| compound | symmetry | system | theory | remark | result |
|---|---|---|---|---|---|
| clean CoSi2(111) surface with Si–Co–Si trilayer termination | - | P atom (bonded to 3 Cl, and to Co of the surface) of intact adsorbed PCl3, adsorbate coverage of 0.91 per nm² | PBEsol ΔSCF on r2SCAN+rVV10 geometries | not checked against measurements; at best metastable, as a reacted form is lower | work-function-corrected P 2p3/2 binding energy shift vs. P with 3 bonded Cl neighbours in PCl3 vapour (Φ of the adsorbate-free surface added) -2.37 eV |
| gallium zinc oxide (amorphous, 2 Ga per 1 Zn) | - | Ga atom (with a share of the trapped electrons; neighbours O at 1.85, 1.86 and 1.93 Å; nearest metal Ga at 2.47 Å; 4.62 Å from the defect) at interstitial H (charge -1; as a hydroxyl; nearest metals Ga at 2.5 Å, Ga at 2.7 Å, Ga at 3.1 Å, Ga at 3.3 Å and Ga at 3.3 Å) | LAK on r2SCAN geometries | such values missed their lab check; a learned potential made the glass; metals trap two of the electrons; includes a lasting rearrangement of the glass | ⁷¹Ga QCC (C_Q) 17.4 MHz; asymmetry ηQ of the quadrupole coupling tensor 0.53 |
| the reaction Al(N(CH3)2)Cl* → AlCl* + N(CH3)2* on Al-terminated D023-ZrAl3(110) | - | - | RPBE//rev-vdW-DF2 | - | activation barrier relative to the adsorbed reactant 0.78 eV |
| one excess Pd atom in hydrogenated a-SiN at 20 at.% H | - | charge q = +2, EF − E_VBM = Eg/2, mean of the per-cell minimum-energy sites | DD-PBE0 on r2SCAN geometries | not checked against measurements; the glass is a bond-switching model; the guest binds to a flaw of the glass in some cells | solution energy relative to a free Pd atom 0.00 eV |
| hydroxylated MgO(111) surface (13.1 bridging OH/nm²) | - | band of the C-H stretch of CH3 bonded to N (mixed with the antisymmetric C-H stretch of CH3 bonded to N; the 2nd highest in wavenumber of 3 such; 5 modes per cell) at the reacting site after the step O-H* + Hf(NMe2)4 → O-Hf(NMe2)3* + HNMe2, 0.9 nm² per periodic cell | r2SCAN+rVV10 | not checked against measurements; the product may have lower forms | integrated IR absorption intensity per cell, polarised along the surface normal 190 km/mol |
| Ti interstitial in a-Ta40W35Si25 | - | relaxed from the largest voids, site-averaged | RPBE on r2SCAN geometries | the same calculation in r2SCAN missed its lab check; a learned potential made the glass; other atoms move most in some hops; the glass settled further at some sites; single hops understate the barrier to diffusion | lowest single-hop migration barrier 1.09 eV; insertion energy at the transition state of the easiest hop, with respect to bulk Ti 1.80 eV |
| Ni(CH2CHCH2)Cp adsorbed on Si-terminated NiSi2(111) precovered with 5.2 CH3 per nm² | - | slab cell with a surface area of 1.15 nm² | RPBE//rev-vdW-DF2 | the same calculation in rev-vdW-DF2 missed its lab check on clean surfaces | energy of formation relative to gaseous CpNi(C3H5) 1.38 eV; change in adsorption energy relative to the clean surface (positive = weaker binding) 1.82 eV |
| gallium(III) arsenide | - | Cu_Ga–As_Ga pair, charge 0, atom: As with 4 As at 2.49 to 2.50 Å, part of the defect | r2SCAN ΔSCF | such values missed their lab check; one k-point can split like atoms by about 0.3 eV | initial-state As 3d binding-energy shift with respect to the pristine crystal 2.01 eV |
| bare RuAl(110) | - | ordered monolayer of the carboxylic acid C5H10O2 (R-COOH → RCOO* + ½ H2, R = butyl), 3.99 molecules per nm², 1 per cell | optB88-vdW on rev-vdW-DF2 geometries | not checked against measurements; r2SCAN+rVV10's magnetism here may be an artefact | energy change per molecule on reaction of the gas with the uncoated surface (negative if energy is released) -1.78 eV |
| H-covered GaN(000-1) | - | reaction AlCH3(g) + H* → AlH(CH3)* (insertion in a surface bond) at a surface N atom, H on three top atoms in four, 1.05 nm² cell | ωB97M-V//r2SCAN+rVV10 | not checked against measurements | binding energy before reaction (negative if bound) -1.61 eV; reaction energy ΔE, separated reactants → product -2.77 eV |
| N2O* → N2* + O* on Mo(110) precovered with 8.9 Cl/nm² | - | slab cell with a surface area of 1.12 nm² | optB88-vdW//rev-vdW-DF2 | the same calculation in rev-vdW-DF2 missed its lab check on clean surfaces' barriers; the barrier may be far too high, as the path may not begin at the reactant's lowest pose; the layer rearranges into a higher form than its reference, and a lower one may exist | energy of the activated complex relative to the reactant in the gas phase -0.54 eV |
| gaseous Os(OH)4 | - | name: tetrahydroxoosmium | G0W0@ωB97X-D3(BJ)//ωB97X-D3(BJ) | not checked against measurements; a ground state's spin is unsure | negative of the energy of occupied level 13 relative to vacuum, counted from the highest, degenerate levels grouped 15.1 eV; negative of the energy of occupied level 14 relative to vacuum, counted from the highest, degenerate levels grouped 15.8 eV; negative of the energy of occupied level 15 relative to vacuum, counted from the highest, degenerate levels grouped 16.2 eV; negative of the energy of occupied level 16 relative to vacuum, counted from the highest, degenerate levels grouped 17.1 eV; negative of the energy of occupied level 17 relative to vacuum, counted from the highest, degenerate levels grouped 17.4 eV; negative of the energy of occupied level 18 relative to vacuum, counted from the highest, degenerate levels grouped 19.0 eV |
| tantalum mononitride | No. 187 | interstitial S (S_i) diffusion, ground state S on an N site with that N atom ejected, highest saddle for diffusion in the (001) plane, S coordinated by 3 N and 3 Ta | r²SCAN | rough, from a coarse k-mesh | Ω_rel 19.9 Å^3 |
| In0.5Ga0.5As(110) (clean surface) | - | etch step NF3(g) → F (on 1 In) + NF2 (on 1 As) (NF3 breaking its N-F bond), A_cell = 1.46 nm² | RPBE//r2SCAN+rVV10 | not checked against measurements; the alloy is an ordered stand-in | binding energy of the reactant to the surface (negative if bound) 0.19 eV; ΔE (separated reactants → product) -1.26 eV |
| fluorinated anatase TiO2(101) carrying 10.3 F/nm² | - | reaction TiH* + F* + H2(g) → TiH2* + HF(g) at a top Ti atom (originally bonded to 4 O and 2 F), 1.16 nm² slab cell | HSE06-D3(BJ)//r2SCAN+rVV10 | not checked against measurements; a state may be metastable | ligand uptake energy (negative = exothermic) 1.42 eV |
| carbon | No. 227 | substitutional vanadium, charge -1, spin 1, about Td symmetry, nucleus: C with 3 C at 1.49 Å and 1 V at 1.82 Å, 1.82 Å from the atom with the most spin, mean of 4 alike | r2SCAN on HSE06 geometries | in a test radical the isotropic part was over 25% off the all-electron value | ¹³C Fermi contact term a -12.6 MHz; ¹³C anisotropic hyperfine parameter b (A∥ = a + 2b) 0.70 MHz |